First-principles data

| Crystal | Space group | System | Functional | Lowest optical phonon at the zone centre (negative if imaginary) [cm⁻¹] |
|---|---|---|---|---|
| LiRbH₂I₄ | I222 | - | optB88-vdW | 20.71 |
| GaScN₂ | P2/m | - | r²SCAN | 64.48 |
| Cd5ZnS2Te4 | P3m1 | - | GGA-PBEsol | 18.65 |
| Bi2O2Te | I4/mmm | +1.6% biaxial strain in the (001) plane, other dimensions held | r²SCAN | -42.24 |
| VAu₃Te₄ | P-43m | - | HISS | 34.52 |
| MgIn2Se4 | I-42m | +1.6% biaxial strain in the (110) plane, other dimensions held | WC | 61.84 |
| Sc₂BaO₂ | I4/mmm | - | HSE | 47.13 |
| Co2FeAl | Fm-3m | -2% biaxial strain in the (001) plane | HSE | 239.9 |